When SrCaAs2 in P-62m is calculated with HSE06 + spin-orbit coupling, the undoped conductivity over relaxation time (300 K) is 5.5e-05 ×10¹⁸ per Ω m s, the undoped conductivity over relaxation time (600 K) is 0.041 ×10¹⁸ per Ω m s and the undoped conductivity over relaxation time (900 K) is 0.47 ×10¹⁸ per Ω m s.
When Tl₂HgSnSe₄ in I-42m is calculated with r2SCAN + spin-orbit coupling (remark: The undoped crystal's own electrons and holes change the coefficient by 10 μV/K or more up to 10¹⁹ per cm³ at 900 K, and the second set's often at heavier doping and lower temperature too. Those values hang on the gap, and on giving electrons and holes the same relaxation time. r2SCAN usually makes a gap too narrow. HSE06 gives these bands a gap of 0.91 eV), the undoped conductivity over relaxation time (a, 600 K) is 0.0044 ×10¹⁸ per Ω m s, the undoped conductivity over relaxation time (a, 900 K) is 0.088 ×10¹⁸ per Ω m s, the undoped conductivity over relaxation time (c, 600 K) is 0.0031 ×10¹⁸ per Ω m s and the undoped conductivity over relaxation time (c, 900 K) is 0.071 ×10¹⁸ per Ω m s.